Computed values

r2SCAN run on Ca2 Ga2 Ge1 O7 in #4 finished: hole effective mass at 3° from the a axis = 4.2 m_0, hole effective mass along the b axis = 7.3 m_0, hole eff. mass (3° from ab-plane normal) = 15 m_0
r²SCAN+rVV10 run on Cl8 Ge1 Rb6 in #148 finished: effective hole mass parallel to the ab plane = 14 m_0, hole effective mass along the c axis = 27 m_0